Calculated properties

r2SCAN+rVV10 run on amorphous In2O3 network, reaction In-O + HCl → In-Cl + H-O of one molecule with one In-O bond, representative In–O bond of 2.24 Å, attacked In 6-coordinated by O, leaving O bonded to 4 In at 90°, 110° and 167° to the bond, pristine glass before the molecule arrives (remark: a learned potential made the glass) finished: Bader charge of the attacked In = 1.90 e, Bader charge of the leaving O = -1.32 e